Q: What does PBE+D3(BJ) give for rhombohedral ordered AlSe0.5S0.5 (R3m, #160)?
A: The E_form is -0.78 eV/atom.

Q: What does WC give for PtNi3Ge4 (Pmc21)?
A: The E_form is -0.35 eV/atom.

Q: What does LDA give for Bi2Sb2S3Te3 (C2/m) (remark: doubtful: it includes the strain energy of another functional's geometry)?
A: The E_form is -0.24 eV/atom.

Q: What does optB88-vdW give for rhombohedral TiSiC2 (R3m, #160)?
A: The E_form is -0.20 eV/atom.